Computed values

MACE-MPA-0 (machine-learned potential) gives Sc3PdAl3Si2 (P-62m) a lowest zone-center optical phonon frequency (negative if imaginary) of 118.9 cm⁻¹.